Calculations on the reaction O-H* + Ru(tmm)(CO)3 → O-Ru(CO)3(tmm·H)* (Ru(tmm)(CO)3 = tricarbonyl(trimethylenemethane)ruthenium) on a-SiO2 with an OH site density of 4.1 sites/nm² (1.45 nm² cell, gas at 10 Pa) with transition-state theory on rev-vdW-DF2//r²SCAN+rVV10 (remark: this method missed its lab check on sticking probabilities; one patch of a glass that a learned potential made; the product can fall back, so it assumes a further step that takes 1 s; the reference surface relaxed to a lower form; the slab has a lower form) yield a log10 of the net rate per site in s⁻¹ at 150 °C, ignoring competing reactions of -4.5, a log10 of the net rate per site in s⁻¹ at 250 °C, ignoring competing reactions of -6.1, a log10 of the net rate per site in s⁻¹ at 350 °C, ignoring competing reactions of -7.4 and a log10 of the net rate per site in s⁻¹ at 450 °C, ignoring competing reactions of -8.4.
With r2SCAN, we obtain for one hydrogen atom at an oxygen vacancy site in amorphous InGaZnO4 with a low density of 5.24 g/cm³ (charge -1, with H bonded to Zn at 1.65 Å, In at 2.08 Å, and 2.65 Å from the nearest O) (remark: a learned potential made the glass; this method's wavenumbers just missed their lab check) a largest harmonic wavenumber of the hydrogen vibrations of 1376 1/cm and a net atomic charge of H from Bader analysis of -0.45 e.